Simulation summary

tetragonal CrGeO₄(100) surface in #109, d_slab = 9.3 Å by r2SCAN => specific surface energy 1.03 J/m²